Sr3Rh2Cu (R-3c), neutral Rh vacancy, 24-atom cell, from the pure elements by r2SCAN+rVV10 -> E_f 0.68 eV